Calculated properties

formula; system; functional; result
gaseous MoO2Cl2; name: dichlorodioxomolybdenum; ωB97M-V without VV10//ωB97X-D3(BJ); magnitude of the dipole moment 1.06 D
gaseous [MgPh2]2; -; PBE0-D3(BJ); "magnitude of the dipole moment 2.04 D; E_HOMO -6.60 eV; calculated HOMO-LUMO separation 5.28 eV; zero-point correction 948.2 kJ/mol; molar entropy under standard conditions of pressure, 298 K 712 J/(mol K); harmonic IR peak position of the most intense band 726 cm-1"